We ran r²SCAN on SrAu4In [F-43m] and found that its interband ε2 (3 eV) is 8.1 and its interband ε2 (5 eV) is 4.3.
When HfCu6Zn5 [Cmmm] is calculated with r²SCAN, the interband ε2 (3 eV) is 12 and the interband ε2 (5 eV) is 7.2.
When BaAu6Ga [R-3m] is calculated with r²SCAN, the interband ε2 (3 eV) is 9.0 and the interband ε2 (5 eV) is 4.7.
When Y3Sb2S [Immm] is calculated with r2SCAN+rVV10, the interband ε2 (3 eV) is 9.4 and the interband ε2 (5 eV) is 8.5.
When LaCoRuO6 [P312] is calculated with r2SCAN+U, the interband ε2 (3 eV) is 4.8 and the interband ε2 (5 eV) is 6.0.
When LaCoP [P63/mmc] is calculated with r²SCAN, the interband ε2 (3 eV) is 8.4 and the interband ε2 (5 eV) is 6.8.
We ran r²SCAN on V3AlH3 [Pm-3n] and found that its interband ε2 (0.5 eV) is 31, its interband ε2 (0.75 eV) is 25, its interband ε2 (1 eV) is 28, its interband ε2 (1.25 eV) is 29, its interband ε2 (1.5 eV) is 28 and its interband ε2 (2 eV) is 35.
When Ba2PtSn3 [Fmmm] is calculated with r²SCAN, the interband ε2 (0.5 eV) is 28, the interband ε2 (0.75 eV) is 19, the interband ε2 (1 eV) is 22, the interband ε2 (1.25 eV) is 19, the interband ε2 (1.5 eV) is 15 and the interband ε2 (2 eV) is 11.